Within RPBE ΔSCF on r2SCAN+rVV10 geometries, a surface Mo atom (bonded to 10 Mo, and to O of the adsorbate; 0.1 Å above the adsorbate-free surface's top heavy atom) beside intact adsorbed SiMe3(OMe) on clean Mo(110) (adsorbed at a surface density of 0.89 × 10¹⁴ per cm²) (remark: its lab check passed, but had no case like this) is found to have a Mo 3d5/2 core-level binding energy relative to EF (calibrated against one experimental peak) of 227.84 eV and a Mo 3d5/2 CLS relative to the substrate component of -0.06 eV.